Calculated properties

## monoclinic InAgP2O7 [P2_1/c]
r2SCAN results
ΔEf: -2.04 eV atom⁻¹